Computed values

Calculations on a surface vacancy on hcp Ru(11-20) (unreconstructed surface) with RPBE (remark: not checked against measurements; uses lower magnetic states in which it wasn't relaxed; this ideal face wouldn't be stable in equilibrium) yield a formation energy (against the bulk) of 0.24 eV.

Calculations on CHNH<sub>2</sub> on the (111) surface of copper with optB88-vdW//rev-vdW-DF2 (remark: the same calculation in rev-vdW-DF2 missed its lab check) yield a formation energy (against CH4(g), NH3(g) and H2(g)) of 2.02 eV.

Calculations on SiOC(CH<sub>3</sub>)(CHC(CH<sub>3</sub>)(O))(ads) on Mo(110) with optB88-vdW//rev-vdW-DF2 (remark: the same calculation in rev-vdW-DF2 missed its lab check; some starts fell apart, so it may be short-lived) yield a formation energy (against CH4(g), H2O(g), SiH4(g) and H2(g)) of 2.13 eV.

With r2SCAN meta-GGA, we obtain for a peroxide-type STH defect (q = +2) in a-InGaZnO<sub>4</sub> (3 K/ps quench) (within a few Å of a VBM O site (initial bond lengths: O–Ga 1.80 Å, O–Zn 1.91 and 1.98 Å), E<sub>F</sub> = E<sub>CBM</sub>, vs. defect-free film) (remark: a learned potential made the glass; not checked against measurements, and a related check on crystals missed; one site in one model; the holes would rather be in the valence band) a formation energy (charge +2) of 3.39 eV.

With RPBE//rev-vdW-DF2, we obtain for Sc(CH3C(O)CHC(CH2)O) adsorbed on Sc/Si-terminated ScSi(010) (axes c < a < b) (remark: the same calculation in rev-vdW-DF2 missed its lab check) a formation energy (against Sc(s), CH4(g), H2O(g) and H2(g)) of 4.29 eV.

With optB88-vdW//rev-vdW-DF2, we obtain for SiCl3 adsorbed on Ni/Si-terminated NiSi(010) (axes b < a < c) (remark: the same calculation in rev-vdW-DF2 missed its lab check) a formation energy (against HCl(g), SiH4(g) and H2(g)) of -3.58 eV.

Calculations on CCHCHCO adsorbed on Rh(111) with rev-vdW-DF2 (remark: this method missed its lab check) yield a formation energy (against CH4(g), H2O(g) and H2(g)) of 4.18 eV.

With r²SCAN+rVV10//rev-vdW-DF2, we obtain for cyclo-CCCCHCHCH_ads at the Ir(211) surface (remark: the same calculation in rev-vdW-DF2 missed its lab check) a formation energy (against CH4(g) and H2(g)) of 6.71 eV.

Calculations on cyclo-CCHCHCHCH/Al<sub>3</sub>Sc(111) (Al/Sc termination) with r²SCAN+rVV10//rev-vdW-DF2 (remark: the same calculation in rev-vdW-DF2 missed its lab check) yield a formation energy (against CH4(g) and H2(g)) of 5.65 eV.

Calculations on SiClOC(CH3)(CHC(CH3)(O)) adsorbed on Si-terminated CoSi2(111) with RPBE//rev-vdW-DF2 (remark: the same calculation in rev-vdW-DF2 missed its lab check) yield a formation energy (against CH4(g), H2O(g), SiH4(g), HCl(g) and H2(g)) of 5.27 eV.

Calculations on adsorbed Mo(CO)3 on silicon-terminated MoSi2(10-11) (hexagonal polymorph) with optB88-vdW//rev-vdW-DF2 (remark: the same calculation in rev-vdW-DF2 missed its lab check) yield a formation energy (against Mo(s), CH4(g), H2O(g) and H2(g)) of 3.60 eV.

Calculations on interstitial fluorine in amorphous indium gallium zinc oxide (In:Ga:Zn = 1:3:6) (fluoride site at q = -1, bond lengths F–Ga 1.95 Å and F–Zn 2.02 Å, E<sub>F</sub> at the CBM, referenced to ½F<sub>2</sub>) with DD-PBE0 (remark: a learned potential made the glass; not checked against measurements; one site in one model) yield a formation energy (charge -1) of -4.25 eV.

With r²SCAN+rVV10//rev-vdW-DF2, we obtain for Al/Rh-terminated RhAl(110) with adsorbed CCCHCC (remark: the same calculation in rev-vdW-DF2 missed its lab check) a formation energy (against CH4(g) and H2(g)) of 9.04 eV.

Calculations on Si(ads) as an atomic adsorbate on Al-terminated RuAl(100) with optB88-vdW//rev-vdW-DF2 (remark: the same calculation in rev-vdW-DF2 missed its lab check) yield a formation energy (against SiH4(g) and H2(g)) of 0.10 eV.

With HSE06 hybrid DFT, we obtain for substitutional N on the O site in amorphous In-Zn-O (In:Zn = 5:1) (at an O site with original Zn–O bonds of 1.97 and 2.01 Å and In–O bonds of 2.16 and 2.18 Å, E<sub>F</sub> at the CBM, referenced to ½N<sub>2</sub> and ½O<sub>2</sub>) (remark: a learned potential made the glass; not checked against measurements, and a related check on crystals missed; one site in one model) a formation energy (charge +1) of 5.02 eV and a formation energy (charge -1) of 4.39 eV.